Relaxed structures from a DFT study of Si on Hf's site next to interstitial O in HfO2 (Pca21); at a 3-fold site of O

They can include metastable forms, forms that only their symmetry keeps from distorting, and reference structures, such as a clean host or a free molecule. Many lattices were held, and may come from another functional. Learned potentials proposed many of the starting structures, and made any amorphous part.

A supercell with the defect (31 Hf, 65 O and 1 Si atoms, charge +2), relaxed in r2SCAN:
97
Lattice="10.4922 0 0 0 5.0301 10.1176 5.2461 -10.0602 0" pbc="T T T"
Hf 8.032 -6.22 0.019
Hf 8.017 -1.139 0.005
Hf 10.652 -8.948 0.06
O 3.801 0.428 1.117
O 9.325 -4.84 1.248
O 6.748 -0.088 1.203
O 11.898 -5.253 1.26
O 6.606 -4.979 1.257
O 4.025 -4.75 1.265
O 1.338 -0.216 1.262
O 9.295 0.199 1.279
O 5.992 -7.84 1.783
O 13.833 -7.165 1.811
O 11.251 -2.866 1.836
O 8.542 -2.192 1.824
O 3.241 -2.091 1.842
O 11.187 -7.912 1.852
O 8.505 -7.079 1.906
O 4.698 -2.008 1.933
Hf 5.101 -6.169 2.511
Hf 10.348 -6.235 2.513
Hf 7.907 -3.971 2.51
Hf 12.912 -3.956 2.547
Hf 10.322 -1.165 2.522
Hf 2.461 1.142 2.485
Hf 7.715 1.188 2.483
O 6.253 -2.784 3.25
Si 5.12 -1.262 3.406
O 3.945 -0.035 3.692
O 6.567 -5.294 3.79
O 11.763 -5.265 3.789
O 9.177 -4.851 3.801
O 3.891 -4.815 3.799
O 6.422 -0.309 3.807
O 1.229 -0.205 3.795
O 9.108 0.229 3.795
O 9.815 -7.219 4.342
O 15.076 -7.16 4.337
O 7.218 -2.872 4.376
O 12.451 -2.889 4.359
O 9.776 -2.17 4.351
O 1.999 2.074 4.395
O 7.197 2.094 4.38
O 4.564 -2.102 4.721
Hf 8.064 -6.241 5.051
Hf 13.298 -6.238 5.073
Hf 5.415 -4.003 5.102
Hf 10.693 -3.86 5.072
Hf 2.685 -1.169 5.146
Hf 8.152 -1.039 5.13
Hf 5.432 1.223 5.132
Hf 10.694 1.203 5.057
O 6.649 -5.238 6.31
O 11.89 -5.231 6.309
O 14.506 -4.858 6.329
O 9.26 -4.824 6.283
O 6.666 -0.178 6.329
O 3.991 0.213 6.29
O 9.29 0.221 6.35
O 11.855 -0.175 6.359
O 5.941 -2.907 6.882
O 11.18 -2.859 6.866
O 8.575 -2.154 6.851
O 0.696 2.186 6.872
O 5.935 2.153 6.913
O 3.327 2.879 6.861
O 8.554 2.865 6.894
O 3.255 -2.131 6.972
Hf 5.058 -1.209 7.54
Hf 10.31 -6.168 7.572
Hf 15.557 -6.212 7.623
Hf 12.915 -3.865 7.617
Hf 7.701 -3.844 7.577
Hf 2.437 1.215 7.594
Hf 7.697 1.183 7.646
Hf 10.322 -1.187 7.654
O 6.479 -5.203 8.841
O 11.71 -5.237 8.836
O 9.116 -4.828 8.776
O 6.437 -0.212 8.832
O 3.838 0.193 8.817
O 14.338 -4.814 8.86
O 11.715 -0.169 8.862
O 9.068 0.189 8.874
O 7.17 -2.856 9.388
O 12.381 -2.845 9.397
O 4.553 -2.138 9.413
O 1.914 2.204 9.402
O 4.488 2.868 9.363
O 9.775 2.865 9.405
O 9.775 -2.155 9.454
O 7.104 2.169 9.477
Hf 5.323 1.139 9.97
Hf 5.411 -3.847 10.11
Hf 13.277 -1.191 10.084
Hf 10.699 1.2 10.106
Hf 2.797 3.977 10.064

A supercell with the defect (31 Hf, 65 O and 1 Si atoms, charge +2), relaxed in HSE06:
97
Lattice="10.4922 0 0 0 5.0301 10.1176 5.2461 -10.0602 0" pbc="T T T"
Hf 5.41 -8.873 -0.001
Hf 8.035 -6.227 0.023
Hf 8.017 -1.141 0.011
Hf 10.652 -8.942 0.07
O 3.802 0.426 1.114
O 6.764 -0.07 1.198
O 11.909 -5.243 1.265
O 6.617 -4.971 1.256
O 4.036 -4.761 1.27
O 9.331 -4.847 1.254
O 1.344 -0.208 1.266
O 9.305 0.189 1.282
O 11.198 -7.899 1.839
O 6 -7.83 1.771
O 13.843 -7.176 1.798
O 11.254 -2.86 1.827
O 8.549 -2.202 1.81
O 3.26 -2.099 1.829
O 8.516 -7.087 1.894
O 4.682 -2.013 1.946
Hf 5.102 -6.172 2.519
Hf 10.35 -6.238 2.522
Hf 7.911 -3.972 2.511
Hf 10.325 -1.169 2.529
Hf 2.462 1.143 2.485
Hf 7.72 1.193 2.487
Hf 12.912 -3.951 2.555
O 6.277 -2.768 3.258
Si 5.111 -1.265 3.41
O 3.926 -0.051 3.695
O 6.561 -5.285 3.793
O 11.756 -5.253 3.792
O 9.167 -4.86 3.804
O 3.884 -4.825 3.804
O 6.403 -0.303 3.815
O 1.22 -0.196 3.798
O 9.097 0.218 3.798
O 9.808 -7.232 4.332
O 15.067 -7.171 4.324
O 12.443 -2.879 4.348
O 9.77 -2.18 4.34
O 7.202 -2.859 4.364
O 1.988 2.087 4.381
O 7.189 2.105 4.367
O 4.556 -2.118 4.71
Hf 8.065 -6.245 5.056
Hf 13.298 -6.24 5.08
Hf 5.416 -4.004 5.109
Hf 10.693 -3.856 5.079
Hf 8.156 -1.042 5.14
Hf 5.437 1.228 5.144
Hf 10.698 1.206 5.061
Hf 2.687 -1.174 5.152
O 6.663 -5.226 6.312
O 11.903 -5.219 6.314
O 14.522 -4.873 6.332
O 9.275 -4.836 6.287
O 6.684 -0.163 6.334
O 4.008 0.199 6.294
O 11.872 -0.163 6.362
O 9.306 0.207 6.35
O 8.586 -2.163 6.845
O 3.339 2.866 6.849
O 5.95 -2.898 6.871
O 11.189 -2.847 6.855
O 0.707 2.196 6.859
O 5.947 2.166 6.903
O 8.565 2.853 6.882
O 3.264 -2.143 6.962
Hf 5.057 -1.216 7.547
Hf 10.31 -6.17 7.581
Hf 15.558 -6.218 7.63
Hf 12.914 -3.86 7.626
Hf 7.701 -3.84 7.581
Hf 2.438 1.22 7.601
Hf 10.325 -1.189 7.66
Hf 7.698 1.188 7.656
O 6.468 -5.194 8.845
O 11.698 -5.225 8.841
O 9.101 -4.841 8.775
O 6.424 -0.202 8.831
O 3.828 0.187 8.825
O 14.328 -4.825 8.863
O 11.705 -0.159 8.867
O 9.057 0.177 8.876
O 7.162 -2.847 9.378
O 12.372 -2.832 9.383
O 9.767 -2.163 9.444
O 4.543 -2.147 9.401
O 1.901 2.214 9.389
O 4.479 2.858 9.357
O 9.764 2.851 9.391
O 7.092 2.178 9.468
Hf 5.32 1.134 9.971
Hf 13.275 -1.194 10.091
Hf 10.698 1.205 10.115
Hf 2.792 3.978 10.067

A supercell with the defect (31 Hf, 65 O and 1 Si atoms, charge +2), relaxed in PBEsol:
97
Lattice="10.4922 0 0 0 5.0301 10.1176 5.2461 -10.0602 0" pbc="T T T"
Hf 8.032 -6.221 0.018
Hf 8.018 -1.139 0.003
Hf 10.654 -8.951 0.06
O 3.802 0.425 1.123
O 6.747 -0.091 1.209
O 11.897 -5.256 1.262
O 6.603 -4.98 1.259
O 4.026 -4.751 1.267
O 9.326 -4.84 1.251
O 1.336 -0.217 1.266
O 9.294 0.2 1.283
O 11.189 -7.913 1.85
O 5.992 -7.84 1.778
O 13.835 -7.163 1.807
O 11.254 -2.865 1.832
O 8.541 -2.191 1.823
O 3.241 -2.094 1.836
O 8.504 -7.077 1.905
O 4.691 -2.016 1.926
Hf 5.1 -6.166 2.507
Hf 10.348 -6.234 2.511
Hf 7.907 -3.974 2.509
Hf 12.911 -3.959 2.544
Hf 10.319 -1.166 2.521
Hf 2.456 1.141 2.483
Hf 7.716 1.19 2.482
O 6.243 -2.789 3.252
Si 5.123 -1.262 3.406
O 3.942 -0.029 3.7
O 6.569 -5.293 3.792
O 11.761 -5.265 3.794
O 9.177 -4.851 3.807
O 3.89 -4.814 3.802
O 6.433 -0.302 3.814
O 1.229 -0.205 3.797
O 9.114 0.235 3.799
O 9.816 -7.218 4.339
O 15.077 -7.156 4.334
O 9.773 -2.169 4.35
O 7.22 -2.87 4.365
O 12.452 -2.889 4.356
O 1.999 2.074 4.392
O 7.199 2.094 4.379
O 4.565 -2.1 4.737
Hf 8.066 -6.24 5.048
Hf 13.3 -6.235 5.07
Hf 5.419 -4.005 5.101
Hf 10.696 -3.86 5.07
Hf 2.684 -1.168 5.147
Hf 8.155 -1.034 5.13
Hf 5.433 1.224 5.131
Hf 10.695 1.204 5.054
O 6.649 -5.239 6.314
O 11.89 -5.232 6.314
O 14.506 -4.856 6.333
O 9.26 -4.823 6.288
O 6.666 -0.178 6.336
O 3.99 0.215 6.295
O 11.853 -0.175 6.364
O 9.292 0.223 6.357
O 8.577 -2.153 6.849
O 5.944 -2.909 6.88
O 11.181 -2.86 6.864
O 0.697 2.186 6.867
O 5.936 2.151 6.913
O 3.329 2.881 6.858
O 8.556 2.867 6.89
O 3.251 -2.128 6.975
Hf 5.057 -1.208 7.535
Hf 10.309 -6.167 7.57
Hf 15.556 -6.211 7.62
Hf 12.914 -3.866 7.615
Hf 7.701 -3.845 7.575
Hf 2.436 1.216 7.591
Hf 7.697 1.183 7.646
Hf 10.321 -1.187 7.653
O 6.479 -5.205 8.844
O 11.711 -5.239 8.842
O 9.119 -4.827 8.781
O 6.439 -0.218 8.834
O 3.838 0.192 8.818
O 14.339 -4.813 8.864
O 11.718 -0.171 8.865
O 9.07 0.189 8.88
O 7.171 -2.86 9.386
O 12.379 -2.847 9.395
O 4.553 -2.137 9.408
O 1.912 2.203 9.397
O 4.486 2.867 9.36
O 9.773 2.865 9.402
O 9.775 -2.155 9.454
O 7.104 2.166 9.473
Hf 5.324 1.134 9.965
Hf 5.412 -3.847 10.107
Hf 13.279 -1.191 10.08
Hf 10.7 1.199 10.102
Hf 2.797 3.978 10.062

A supercell with the defect (31 Hf, 65 O and 1 Si atoms, charge +2), relaxed in RPBE:
97
Lattice="10.4922 0 0 0 5.0301 10.1176 5.2461 -10.0602 0" pbc="T T T"
Hf 8.029 -6.217 0.013
Hf 8.013 -1.136 -0.001
Hf 10.653 -8.958 0.054
O 3.797 0.433 1.12
O 9.318 -4.832 1.236
O 6.716 -0.125 1.218
O 11.887 -5.267 1.252
O 6.589 -4.99 1.254
O 4.016 -4.733 1.256
O 1.327 -0.232 1.255
O 9.277 0.214 1.272
O 5.975 -7.859 1.801
O 13.816 -7.146 1.833
O 8.53 -2.177 1.839
O 11.168 -7.934 1.873
O 8.482 -7.059 1.93
O 11.238 -2.88 1.852
O 3.234 -2.073 1.867
O 4.704 -2.002 1.913
Hf 5.1 -6.166 2.499
Hf 10.348 -6.233 2.503
Hf 7.904 -3.973 2.498
Hf 12.912 -3.96 2.535
Hf 10.315 -1.165 2.512
Hf 2.457 1.142 2.482
Hf 7.708 1.182 2.475
O 6.241 -2.791 3.243
Si 5.136 -1.257 3.395
O 3.972 -0.007 3.687
O 6.576 -5.303 3.782
O 11.772 -5.279 3.784
O 3.899 -4.802 3.791
O 9.189 -4.834 3.794
O 6.451 -0.308 3.797
O 1.242 -0.217 3.785
O 9.125 0.247 3.788
O 9.831 -7.196 4.36
O 15.095 -7.139 4.358
O 7.229 -2.883 4.381
O 12.467 -2.903 4.376
O 9.787 -2.152 4.368
O 2.02 2.051 4.419
O 7.214 2.076 4.399
O 4.579 -2.08 4.738
Hf 8.063 -6.238 5.041
Hf 10.692 1.201 5.049
Hf 13.297 -6.237 5.062
Hf 5.412 -4.004 5.096
Hf 10.695 -3.86 5.064
Hf 2.684 -1.161 5.133
Hf 8.151 -1.031 5.119
Hf 5.427 1.218 5.116
O 6.63 -5.256 6.304
O 11.874 -5.246 6.303
O 9.24 -4.807 6.275
O 14.484 -4.839 6.324
O 6.645 -0.196 6.324
O 3.97 0.232 6.283
O 9.272 0.242 6.347
O 11.833 -0.194 6.351
O 5.925 -2.926 6.901
O 11.161 -2.881 6.888
O 8.557 -2.137 6.864
O 5.915 2.131 6.931
O 0.676 2.166 6.892
O 3.307 2.901 6.879
O 8.536 2.886 6.912
O 3.237 -2.112 6.989
Hf 5.057 -1.204 7.53
Hf 10.309 -6.167 7.558
Hf 15.552 -6.207 7.614
Hf 12.915 -3.868 7.607
Hf 7.701 -3.85 7.569
Hf 10.317 -1.187 7.648
Hf 2.435 1.211 7.582
Hf 7.694 1.18 7.636
O 11.724 -5.255 8.832
O 6.493 -5.22 8.833
O 9.134 -4.811 8.775
O 6.454 -0.23 8.83
O 3.85 0.201 8.805
O 14.352 -4.799 8.855
O 11.73 -0.185 8.854
O 9.082 0.203 8.87
O 7.184 -2.873 9.403
O 12.398 -2.869 9.423
O 4.571 -2.12 9.432
O 1.936 2.184 9.422
O 4.504 2.883 9.369
O 9.79 2.885 9.424
O 9.79 -2.141 9.474
O 7.122 2.151 9.497
Hf 5.328 1.142 9.961
Hf 5.414 -3.851 10.1
Hf 13.28 -1.191 10.076
Hf 10.701 1.199 10.093
Hf 2.802 3.975 10.059
